Computed values

CGeSiSn (P3m1) | BLYP+SOC | calculated bandgap energy: 0.00 eV
Ag$_{5}$Y (P6/mmm) | AM05 | calculated bandgap energy: 0.00 eV